Calculated properties

Compound, Symmetry, System, measured, Functional, Remark, Result
Au2P, "Fd-3m, cubic", -, -, PET-OMat-S (machine-learned potential), without LO-TO splitting, top optical phonon 231 cm⁻¹
B1 lanthanum monosulfide, -, -, -, revPBE, -, density of states within about 0.2 eV of the Fermi level 0.587 states/eV per atom; mean Fermi velocity 6.791 10⁵ m/s
Mo3Ru5, "Pmm2, orthorhombic", -, -, r2SCAN meta-GGA, -, density of states within about 0.2 eV of the Fermi level 0.993 states/eV per atom
Li2OsFeN6, "R-3, rhombohedral", -, -, optB86b-vdW, -, density of states within about 0.2 eV of the Fermi level 0.620 states/eV per atom; largest spin moment on one atom 1.072 μB
Ge5Si3, Cm, +1% biaxial strain in the (001) plane, -, r2SCAN meta-GGA, -, volume 22.0 Å³ per atom
Cu4InGa3O8, P-3m1, -1.5% biaxial strain in the (0001) plane, -, GGA-PBE, -, lattice constant a 3.057 Å; lattice constant c 23.44 Å; density 6.183 g/cm³; mean distance to the nearest neighbour 1.917 Å; shortest distance from Cu to its first shell of neighbours 1.865 Å; longest distance from Cu to its first shell of neighbours 1.871 Å
Heusler TiRu2Al, Fm-3m, -, -, r2SCAN meta-GGA, -, volume 13.9 Å³ per atom
K4ZnBiAs, R3m, -0.5% biaxial strain in the (10-10) plane, -, r2SCAN meta-GGA, -, calculated smallest direct gap 0.938 eV
ordered Cd0.25Zn0.75, "Pmm2, orthorhombic", uniaxially strained by +0.8% along [010], -, GGA-PBE, -, lattice constant a 2.994 Å; lattice constant b 4.376 Å; lattice constant c 5.277 Å; density 7.411 g/cm³; mean distance to the nearest neighbour 2.767 Å; shortest distance from Zn to its first shell of neighbours 2.736 Å
Li2FeO3, "Cmc2_1, orthorhombic", "(100) biaxial strain, ε = -1%", -, PBEsol0, -, largest spin moment on one atom 3.290 μB
CaNiSi2O6, C2/c, -, -, GGA-PBE, -, energy of formation -2.47 eV per atom
CrFeHgZn, "P4mm, tetragonal", at 8 GPa, -, GGA-PBEsol, not the ground state, net moment 1.30 μB per atom
ordered Fe3Ge0.5Si0.5, "P4/mmm, tetragonal", "+2% (001) biaxial strain, out-of-plane dimension fixed", -, GGA-PBE, -, mean distance to the nearest neighbour 2.567 Å; shortest distance from Fe to its first shell of neighbours 2.554 Å; longest distance from Fe to its first shell of neighbours 2.609 Å
PdAs6H12O4, C2/m, -, -, DFT-LDA, -, mean electron mass 1.32 electron masses
B4N3P, "P-6m2, hexagonal", -, -, RPBE+D3, -, volume 10.9 Å³ per atom
bcc Fe, Im-3m, -, "Debye temperature = 467 K (α, bulk)", GGA-PBE, -, elastic Debye temperature 477.6 K